Calculated properties

| crystal | case | theory | remark | result |
|---|---|---|---|---|
| amorphous In2O3 | In atom (bonded to 5 O at 2.06 to 2.25 Å), defect-free, quenched sample 4 | LAK on r2SCAN geometries | such values missed their lab check, which had only other elements; a learned potential made the glass | C_Q (e²qQ/h) of ¹¹⁵In 264 MHz |
| a-In–Ga–Zn–O with cation ratio In:Ga:Zn = 3:1:1 | In atom (bonded to 5 O at 2.07 to 2.20 Å), defect-free, melt-quenched sample 1 | r2SCAN with semicore states | such values missed their lab check, which had only other elements; a learned potential made the glass | C_Q (e²qQ/h) of ¹¹⁵In 219 MHz |
| amorphous indium gallium oxide with an atomic In:Ga ratio of 3:1 | In atom (bonded to 6 O at 2.05 to 2.42 Å), defect-free, melt-quenched sample 3 | LAK on r2SCAN geometries | such values missed their lab check, which had only other elements; a learned potential made the glass | C_Q (e²qQ/h) of ¹¹⁵In -356 MHz |
| amorphous indium gallium oxide with an atomic In:Ga ratio of 1:1 | In atom (bonded to 6 O; 2.70 Å from the defect) at interstitial H (charge +1; as a hydroxyl; nearest metals In at 2.7 Å, In at 2.7 Å, In at 2.9 Å, Ga at 2.9 Å and In at 3.0 Å) | HSE06 on r2SCAN geometries | such values missed their lab check, which had only other elements; a learned potential made the glass | C_Q (e²qQ/h) of ¹¹⁵In 106 MHz |
| amorphous In-Ga-Zn oxide (In:Ga:Zn = 3:1:2) | In atom (bonded to 5 O; 3.54 Å from the defect) at interstitial H (charge -1; as a hydroxyl; nearest metals Zn at 2.4 Å, Zn at 2.4 Å, Zn at 2.5 Å, In at 2.8 Å and In at 2.9 Å) | HSE06 on r2SCAN geometries | such values missed their lab check, which had only other elements; a learned potential made the glass; metals trap two of the electrons, and in HSE06 such forms are almost never as stable as charge +1 | C_Q (e²qQ/h) of ¹¹⁵In 420 MHz |
| a-In–Ga–Zn–O with cation ratio In:Ga:Zn = 2:1:1 | In atom (bonded to 5 O at 2.08 to 2.19 Å) (the lower in coupling of 2 such), defect-free, melt-quenched sample 1 | HSE06 on r2SCAN geometries | such values missed their lab check, which had only other elements; a learned potential made the glass | C_Q (e²qQ/h) of ¹¹⁵In -219 MHz |
| amorphous In-Ga-Zn oxide (In:Ga:Zn = 1:3:2) | In atom (bonded to 6 O; 2.86 Å from the defect) at interstitial H (charge +1; as a hydroxyl; nearest metals Ga at 2.4 Å, Zn at 2.6 Å, In at 2.6 Å, Ga at 2.7 Å and Zn at 2.9 Å) | HSE06 on r2SCAN geometries | such values missed their lab check, which had only other elements; a learned potential made the glass | C_Q (e²qQ/h) of ¹¹⁵In 333 MHz |
| a-In–Ga–Zn–O with cation ratio In:Ga:Zn = 2:3:1 | In atom (bonded to 6 O; 2.52 Å from the defect) at an O vacancy (charge +2; the missing O was bonded to 2 In, 1 Ga and 1 Zn; nearest metals Ga at 1.7 Å, Zn at 2.1 Å, In at 2.4 Å, In at 2.5 Å and In at 3.5 Å) | LAK on r2SCAN geometries | such values missed their lab check, which had only other elements; a learned potential made the glass; includes a lasting rearrangement of the glass | C_Q (e²qQ/h) of ¹¹⁵In 116 MHz |
| amorphous In-Zn oxide (In:Zn = 5:1) | In atom (bonded to 4 O; 3.46 Å from the defect) at an O vacancy (charge 0; the missing O was bonded to 4 In; nearest metals In at 2.0 Å, In at 2.1 Å, In at 2.3 Å, In at 2.4 Å and In at 3.5 Å) | HSE06 on r2SCAN geometries | such values missed their lab check, which had only other elements; a learned potential made the glass; it may ionize in a larger cell | C_Q (e²qQ/h) of ¹¹⁵In 311 MHz |
| amorphous InGaZnO4 | In atom (bonded to 6 O; 3.16 Å from the defect) at an O vacancy holding two H (charge +2; as one H on metal and a hydroxyl; the missing O was bonded to 3 In and 1 Zn; nearest metals In at 2.0 Å, In at 2.3 Å, In at 2.4 Å, Zn at 2.4 Å and Zn at 3.0 Å) | LAK on r2SCAN geometries | such values missed their lab check, which had only other elements; a learned potential made the glass | C_Q (e²qQ/h) of ¹¹⁵In -139 MHz |
| a-In–Ga–Zn–O with cation ratio In:Ga:Zn = 4:1:1 | In atom (bonded to 5 O; 3.99 Å from the defect) at an O vacancy (charge +2; the missing O was bonded to 1 In, 1 Ga and 2 Zn; nearest metals In at 2.3 Å, Zn at 2.4 Å, Zn at 2.5 Å, Ga at 3.1 Å and Zn at 3.2 Å) | DFT-r2SCAN | such values missed their lab check, which had only other elements; a learned potential made the glass; includes a lasting rearrangement of the glass | C_Q (e²qQ/h) of ¹¹⁵In -257 MHz; EFG asymmetry parameter η 0.64 |
| amorphous indium zinc oxide with an atomic In:Zn ratio of 1:1 | In atom (bonded to 6 O at 2.13 to 2.36 Å), defect-free, melt-quenched sample 2 | r2SCAN with semicore states | such values missed their lab check, which had only other elements; a learned potential made the glass | C_Q (e²qQ/h) of ¹¹⁵In -222 MHz |
| a-In–Ga–Zn–O with cation ratio In:Ga:Zn = 1:1:2 | In atom (bonded to 6 O at 2.11 to 2.36 Å), defect-free, melt-quenched sample 1 | DFT-r2SCAN | such values missed their lab check, which had only other elements; a learned potential made the glass | C_Q (e²qQ/h) of ¹¹⁵In -183 MHz; EFG asymmetry parameter η 0.51 |
| amorphous In-Ga-Zn oxide (In:Ga:Zn = 10:1:1) | In atom (bonded to 6 O at 2.11 to 2.31 Å), defect-free, quenched sample 1 | r2SCAN with semicore states | such values missed their lab check, which had only other elements; a learned potential made the glass; the sign means little, as η is near 1 | C_Q (e²qQ/h) of ¹¹⁵In -136 MHz |
| a-In–Ga–Zn–O with cation ratio In:Ga:Zn = 2:1:2 | In atom (with a share of the trapped electrons; neighbours O at 2.14, 2.15, 2.20 and 2.34 Å; nearest metal Ga at 2.69 Å; 1.87 Å from the defect) at an O vacancy holding one H (charge -1; as H on metal; the missing O was bonded to 1 In, 1 Ga and 2 Zn; nearest metals Ga at 1.5 Å, In at 1.9 Å, Zn at 2.2 Å, In at 3.0 Å and In at 3.6 Å) | LAK on r2SCAN geometries | such values missed their lab check, which had only other elements; a learned potential made the glass; metals trap two of the electrons, and in HSE06 such forms are almost never as stable as charge +1 | C_Q (e²qQ/h) of ¹¹⁵In -266 MHz; EFG asymmetry parameter η 0.65 |
| amorphous In-Ga-Zn oxide (In:Ga:Zn = 5:1:3) | In atom (bonded to 6 O at 2.11 to 2.32 Å), defect-free, quenched sample 3 | LAK on r2SCAN geometries | such values missed their lab check, which had only other elements; a learned potential made the glass | C_Q (e²qQ/h) of ¹¹⁵In -165 MHz |
| a-In–Ga–Zn–O with cation ratio In:Ga:Zn = 4:2:3 | In atom (with a share of the trapped electrons; neighbours O at 2.09, 2.16 and 2.33 Å; nearest metal Zn at 2.63 Å; 4.2 Å from the defect) at interstitial H (charge -1; as a hydroxyl; nearest metals Ga at 2.2 Å, Zn at 2.2 Å, Ga at 2.5 Å, Zn at 2.6 Å and In at 3.1 Å) | DFT-r2SCAN | such values missed their lab check, which had only other elements; a learned potential made the glass; metals trap two of the electrons, and in HSE06 such forms are almost never as stable as charge +1; includes a lasting rearrangement of the glass | C_Q (e²qQ/h) of ¹¹⁵In -418 MHz; EFG asymmetry parameter η 0.47 |
| amorphous indium zinc oxide with an atomic In:Zn ratio of 2:1 | In atom (bonded to 5 O at 2.06 to 2.24 Å), defect-free, melt-quenched sample 2 | r2SCAN with semicore states | such values missed their lab check, which had only other elements; a learned potential made the glass | C_Q (e²qQ/h) of ¹¹⁵In -86 MHz |
| amorphous indium gallium oxide with an atomic In:Ga ratio of 1:2 | In atom (bonded to 6 O at 2.07 to 2.39 Å), defect-free, melt-quenched sample 1 | HSE06 on r2SCAN geometries | such values missed their lab check, which had only other elements; a learned potential made the glass | C_Q (e²qQ/h) of ¹¹⁵In 251 MHz |
| amorphous In-Ga-Zn oxide (In:Ga:Zn = 1:2:1) | In atom (bonded to 5 O and 1 H; to 6 O without the defect; 2.00 Å from the defect) at an O vacancy holding two H (charge 0; as two H on metals; the missing O was bonded to 3 In; nearest metals In at 2.1 Å, In at 2.1 Å, In at 2.1 Å, Ga at 3.2 Å and Zn at 3.7 Å) | DFT-r2SCAN | such values missed their lab check, which had only other elements; a learned potential made the glass | C_Q (e²qQ/h) of ¹¹⁵In 182 MHz; EFG asymmetry parameter η 0.51 |
| amorphous In-Ga-Zn oxide (In:Ga:Zn = 2:1:3) | In atom (with a share of the trapped electrons; neighbours O at 2.11, 2.13 and 2.17 Å; nearest metal Zn at 2.63 Å; 1.23 Å from the defect) at an O vacancy (charge 0; the missing O was bonded to 1 In and 2 Zn; nearest metals In at 1.2 Å, Zn at 2.3 Å, Zn at 2.4 Å, In at 3.0 Å and Zn at 3.1 Å) | HSE06 on r2SCAN geometries | such values missed their lab check, which had only other elements; a learned potential made the glass; includes a lasting rearrangement of the glass; the sign means little, as η is near 1 | C_Q (e²qQ/h) of ¹¹⁵In -192 MHz; EFG asymmetry parameter η 0.92 |
| a-In–Ga–Zn–O with cation ratio In:Ga:Zn = 5:1:6 | In atom (bonded to 6 O; 3.57 Å from the defect) at an O vacancy holding one H (charge -1; as H on metal; the missing O was bonded to 1 In and 3 Zn; nearest metals Zn at 1.6 Å, Zn at 1.8 Å, In at 2.0 Å, Zn at 2.2 Å and Zn at 3.1 Å) | LAK on r2SCAN geometries | such values missed their lab check, which had only other elements; a learned potential made the glass; it may ionize in a larger cell; metals trap two of the electrons, and in HSE06 such forms are almost never as stable as charge +1 | C_Q (e²qQ/h) of ¹¹⁵In 144 MHz |
| a-In–Ga–Zn–O with cation ratio In:Ga:Zn = 3:2:1 | In atom (bonded to 4 O; to 5 O without the defect; 2.56 Å from the defect) at an O vacancy holding one H (charge +1; as H on metal; the missing O was bonded to 3 In and 1 Ga; nearest metals Ga at 2.1 Å, In at 2.2 Å, In at 2.3 Å, In at 2.6 Å and Zn at 3.6 Å) | DFT-r2SCAN | such values missed their lab check, which had only other elements; a learned potential made the glass | C_Q (e²qQ/h) of ¹¹⁵In 293 MHz; EFG asymmetry parameter η 0.81 |